Computed values

r²SCAN run on tantalum solute at the Σ7 CSL symmetric tilt boundary (321)[-111] in fcc iridium, substituting for Ir 1.4 Å from the boundary plane, one solute atom per 0.83 nm² (remark: this method missed its lab check) finished: segregation energy relative to a substitutional site in bulk Ir (negative = favorable segregation) = 0.37 eV